Simulation summary

DFT (r2SCAN) gives Ta6GeBi (P4/nmm) a density of 14.37 g/cc, an E_hull (compound itself excluded from the hull) of 72 meV per atom, a crystal binding energy relative to isolated atoms of 6.83 eV/atom and a total DOS at the Fermi energy of 0.73 per eV per atom.

r2SCAN+rVV10 predicts that MgZn2Ga2P4 (R3m) (no spin) has a density of 3.97 g/cc and a crystal binding energy relative to isolated atoms of 3.28 eV/atom.

r2SCAN+rVV10 gives Ni3CoScAs4 (P63/mmc) a density of 7.07 g/cc, an E_hull (compound itself excluded from the hull) of 306 meV per atom, a crystal binding energy relative to isolated atoms of 4.30 eV/atom and a total DOS at the Fermi energy of 0.56 per eV per atom.

r2SCAN+rVV10 gives Ta3FeN6 (R-3) a density of 10.25 g/cc, an E_hull (compound itself excluded from the hull) of 62 meV per atom, a crystal binding energy relative to isolated atoms of 6.90 eV/atom and a total DOS at the Fermi energy of 0.12 per eV per atom.

DFT (r2SCAN) predicts that Cs2ZnSn (I41/amd) has a density of 4.19 g/cc, an E_hull (compound itself excluded from the hull) of 19 meV per atom and a crystal binding energy relative to isolated atoms of 1.75 eV/atom.

DFT (r2SCAN) predicts that IrLuO4 (Cmmm) (no spin) has a density of 9.69 g/cc, a crystal binding energy relative to isolated atoms of 5.83 eV/atom and a total DOS at the Fermi energy of 0.577 per eV per atom.

DFT (r2SCAN) gives Au2Ta11C9 (R3m) a density of 15.09 g/cc, an E_hull (compound itself excluded from the hull) of 17 meV per atom, a crystal binding energy relative to isolated atoms of 8.04 eV/atom and a total DOS at the Fermi energy of 0.34 per eV per atom.

DFT (r2SCAN) predicts that V6La6Ca4LiO26 (P-3) has a density of 4.67 g/cc, an E_hull (compound itself excluded from the hull) of 80 meV per atom, a crystal binding energy relative to isolated atoms of 6.32 eV/atom and a total DOS at the Fermi energy of 0.36 per eV per atom.

r2SCAN+rVV10 predicts that VKO3 (Pbcm) has a density of 3.02 g/cc, an E_hull (compound itself excluded from the hull) of -21 meV per atom and a crystal binding energy relative to isolated atoms of 5.45 eV/atom. When it is measured, the density is 2.848 g/cm³ (orthorhombic, calculated from measured cell, X-ray density).

r2SCAN+rVV10 gives Zn3La2P4 (P-3m1) a density of 5.05 g/cc, an E_hull (compound itself excluded from the hull) of 24 meV per atom, a crystal binding energy relative to isolated atoms of 4.05 eV/atom and a total DOS at the Fermi energy of 0.04 per eV per atom.

r2SCAN+rVV10 gives Nb5S2 (I4/mmm) a density of 7.32 g/cc, an E_hull (compound itself excluded from the hull) of 48 meV per atom, a crystal binding energy relative to isolated atoms of 6.39 eV/atom and a total DOS at the Fermi energy of 0.68 per eV per atom.

r2SCAN+rVV10 predicts that Mn3Al2SiO10(OH)2 (Pm) has a density of 4.54 g/cc and a crystal binding energy relative to isolated atoms of 5.44 eV/atom.

DFT (r2SCAN) gives BaIrGe3 (I4mm) a density of 8.52 g/cc, an E_hull (compound itself excluded from the hull) of -21 meV per atom, a crystal binding energy relative to isolated atoms of 4.71 eV/atom and a total DOS at the Fermi energy of 0.34 per eV per atom.

DFT (r2SCAN) predicts that Bi2O3 (R-3c) has a density of 9.58 g/cc, an E_hull (compound itself excluded from the hull) of 44 meV per atom and a crystal binding energy relative to isolated atoms of 3.86 eV/atom. As measured, Bi2O3 (P21/c) has a cohesive energy of 1735.6 kJ/mol (298.15 K, enthalpy of atomisation at 298 K). As measured, Bi2O3 (α (bismite), P21/c) has a density of 9.371 g/cm³ (298 K, X-ray density).

DFT (r2SCAN) predicts that Ge2IrO6 (C2/c) has a density of 6.45 g/cc, an E_hull (compound itself excluded from the hull) of 206 meV per atom and a crystal binding energy relative to isolated atoms of 4.87 eV/atom.

SCAN predicts that SbN (Pca21) has a density of 5.48 g/cc.

r2SCAN+rVV10 gives AlMn3As3 (P42/mnm) a density of 4.77 g/cc and a crystal binding energy relative to isolated atoms of 3.62 eV/atom.

DFT (r2SCAN) predicts that LiSi3N4 (Pbcn) has a density of 2.92 g/cc, an E_hull (compound itself excluded from the hull) of 52 meV per atom and a crystal binding energy relative to isolated atoms of 5.56 eV/atom.

r2SCAN+U predicts that TiAl2InO6 (R-3) has a density of 4.36 g/cc and an E_hull (compound itself excluded from the hull) of 74 meV per atom.

DFT (r2SCAN) gives Sn4Sr (R-3m) a density of 5.43 g/cc, an E_hull (compound itself excluded from the hull) of 29 meV per atom, a crystal binding energy relative to isolated atoms of 3.30 eV/atom and a total DOS at the Fermi energy of 0.06 per eV per atom.

DFT (r2SCAN) gives Ba3Mo2As4 (P-43m) a density of 5.39 g/cc and a crystal binding energy relative to isolated atoms of 3.98 eV/atom.

r2SCAN+U+rVV10 predicts that CoCu2SbO5 (Cm) has a density of 6.14 g/cc, an E_hull (compound itself excluded from the hull) of 127 meV per atom and a total DOS at the Fermi energy of 0.08 per eV per atom.

r2SCAN+rVV10 predicts that TaNF2 (Pnma) has a density of 7.55 g/cc, an E_hull (compound itself excluded from the hull) of 88 meV per atom and a crystal binding energy relative to isolated atoms of 6.26 eV/atom.

r2SCAN+rVV10 predicts that Pt3MoP5 (P-3) has a density of 9.58 g/cc, an E_hull (compound itself excluded from the hull) of 296 meV per atom, a crystal binding energy relative to isolated atoms of 5.12 eV/atom and a total DOS at the Fermi energy of 0.15 per eV per atom.

r2SCAN+rVV10 gives Ga2NiSb3 (P3m1) a density of 6.78 g/cc, an E_hull (compound itself excluded from the hull) of 71 meV per atom, a crystal binding energy relative to isolated atoms of 3.39 eV/atom and a total DOS at the Fermi energy of 0.25 per eV per atom.

DFT (r2SCAN) predicts that NbTi2NiN5 (Cm) has a density of 5.53 g/cc, an E_hull (compound itself excluded from the hull) of 118 meV per atom and a crystal binding energy relative to isolated atoms of 6.02 eV/atom.

DFT (r2SCAN) gives Ga7B3 (Fm-3) a density of 5.54 g/cc, an E_hull (compound itself excluded from the hull) of 160 meV per atom, a crystal binding energy relative to isolated atoms of 3.68 eV/atom and a total DOS at the Fermi energy of 0.11 per eV per atom.

r2SCAN+rVV10 gives SnZr2MgO6 (Pc) a density of 5.30 g/cc, an E_hull (compound itself excluded from the hull) of 73 meV per atom and a crystal binding energy relative to isolated atoms of 6.54 eV/atom.

r2SCAN+U predicts that MnO2 (I4/m) has a density of 4.27 g/cc and an E_hull (compound itself excluded from the hull) of 8 meV per atom. In the lab, it shows a density of 4.21 g/cm³ (α).

DFT (r2SCAN) predicts that Bi4Sn2Cu2Sr (P21/m) has a density of 8.40 g/cc, an E_hull (compound itself excluded from the hull) of 50 meV per atom, a crystal binding energy relative to isolated atoms of 2.99 eV/atom and a total DOS at the Fermi energy of 0.24 per eV per atom.

r2SCAN+rVV10 predicts that BAsO3Se (P1) has a density of 3.71 g/cc, an E_hull (compound itself excluded from the hull) of 55 meV per atom and a crystal binding energy relative to isolated atoms of 5.00 eV/atom.

DFT (r2SCAN) gives PdIrFe2 (R-3m) a density of 12.60 g/cc, an E_hull (compound itself excluded from the hull) of 101 meV per atom, a crystal binding energy relative to isolated atoms of 5.21 eV/atom and a total DOS at the Fermi energy of 0.67 per eV per atom.